Simulation summary

ordered Ga₂Se₁.₅Te₁.₅ (Cm), neutral gallium on the tellurium site (site 2 of 3), 30-atom simulation cell by DFT-PBEsol (remark: doubtful) => total magnetization of the cell 0.244 Bohr magnetons, largest on-site spin moment 0.025 Bohr magnetons
AlFeLa₂O₆ (I4/m), neutral lanthanum vacancy defect, 40-atom simulation cell by rev-vdW-DF2+U (remark: not the ground state) => total magnetization of the cell 17 Bohr magnetons, largest on-site spin moment 4.048 Bohr magnetons
ZnBe₃Se₄ (P4̄3m), silver dopant on a zinc site, substitution level 1/8 by DFT-r2SCAN => total magnetization of the cell 0.996 Bohr magnetons, largest on-site spin moment 0.136 Bohr magnetons
CuLaBaS₂Se (Cmcm), neutral barium vacancy defect, 36-atom simulation cell by DFT-PBEsol (remark: doubtful) => total magnetization of the cell 0.199 Bohr magnetons, largest on-site spin moment 0.027 Bohr magnetons
Sn₅Pt₅Nb₄ (I4̄), neutral tin vacancy defect (4-fold site), 28-atom simulation cell by DFT-PBEsol (remark: doubtful) => total magnetization of the cell 0.323 Bohr magnetons, largest on-site spin moment 0.038 Bohr magnetons
Hf₃Lu₄O₁₂ (P1̄), phosphorus dopant on an oxygen site (site 6 of 6), substitution level 1/24 by DFT-PBEsol => total magnetization of the cell 1 Bohr magnetons, largest on-site spin moment 0.433 Bohr magnetons
Co₂RuHfB (P2/m), carbon dopant on a boron site, substitution level 1/6 by DFT-r2SCAN => total magnetization of the cell 5.494 Bohr magnetons, largest on-site spin moment 0.658 Bohr magnetons
rhombohedral LN (R3c), lead dopant on a niobium site, substitution level 1/8 by DFT-r2SCAN => total magnetization of the cell 1 Bohr magnetons, largest on-site spin moment 0.179 Bohr magnetons
NiMg₅O₆ (C2/m), neutral oxygen vacancy defect (site 1 of 2), 36-atom simulation cell by optPBE-vdW => total magnetization of the cell 5.999 Bohr magnetons, largest on-site spin moment 1.539 Bohr magnetons
MnTiF6 (Fm-3m), O substituting for F, 1 in 24 by r2SCAN+rVV10 => total magnetization of the cell 19 Bohr magnetons, largest on-site spin moment 4.365 Bohr magnetons
VTiTaO6 (P42nm), neutral O interstitial, 36-atom cell by DFT-HSE06 => total magnetization of the cell 6 Bohr magnetons, largest on-site spin moment 1.492 Bohr magnetons
BiLaO₂Te (I4mm), neutral lanthanum vacancy defect, 25-atom simulation cell by DFT-HSE06 => total magnetization of the cell 1 Bohr magnetons
orthorhombic europium diiodide (Pbca), neutral europium vacancy defect, 24-atom simulation cell by DFT-PBEsol => total magnetization of the cell 47 Bohr magnetons, largest on-site spin moment 6.782 Bohr magnetons
Sn₁₂Ti₃S₁₅P₂Se₁₃ (Cm), two widely spaced dopants by r2SCAN+D3(BJ) (remark: doubtful: the moment doesn't fit the electron count, so bands are partly filled on this k-mesh) => total magnetization of the cell 0.750 Bohr magnetons, largest on-site spin moment 0.124 Bohr magnetons
H₂MnP₂O₇ (C2/c), silicon dopant on a phosphorus site, substitution level 1/8 by DFT-r2SCAN => total magnetization of the cell 19 Bohr magnetons, largest on-site spin moment 4.311 Bohr magnetons
In₃Np (Pm3̄m), yttrium dopant on a neptunium site, substitution level 1/8 by SOGGA11 (remark: doubtful: the moment doesn't fit the electron count, so bands are partly filled on this k-mesh) => total magnetization of the cell 4.79 Bohr magnetons, largest on-site spin moment 3.978 Bohr magnetons